{"compound": "β-Si3N4(0001) with 6.0 NH2 and 6.0 NH per nm²", "system": "band of the scissor of NH2 bonded to Si (3 modes per cell) at the reacting site before the step N-H* + Si(nPr)Cl3 → N-Si(nPr)Cl2* + HCl, 1.5 nm² cell", "method": "PBEsol", "remark": "such values missed their lab check in r2SCAN+rVV10", "harmonic band position averaged over modes with intensities as weights [cm⁻¹]": 1442}